DFT results

When KNaNb2O6 (NKN) in R3, rhombohedral is calculated with DD-r²SCANH with spin-orbit coupling, the calculated energy gap is 4.42 eV.
We ran r²SCAN on ZrZnGa in Cmmm and found that its calculated energy gap is 0.00 eV.